## F at the Σ5 (001) twist grain boundary in fcc Cu, substituting for Cu, 1.56 solute atoms per nm²
r2SCAN + Landauer transport results
remark: this method missed its lab check on pure metals' clean boundaries; may not be converged
additional specific resistance due to the solute: 0.092 fΩ m²
RA product: 0.250 fΩ m²
mean electron reflection probability: 21.7 %
Landauer conductance per unit area: 0.8667 ×10¹⁵ S/m²

## Mg substituting for Si at the (113) twin boundary in C54 TiSi2, 2.79 solute atoms per nm², with a the shortest axis and c the longest
PBEsol + Landauer transport results
remark: the same calculation in r2SCAN missed its lab check on pure metals' clean boundaries; may not be converged
additional specific resistance due to the solute: 0.23 fΩ m²
RA product: 1.89 fΩ m²
mean electron reflection probability: 53.1 %
Landauer conductance per unit area: 0.2811 ×10¹⁵ S/m²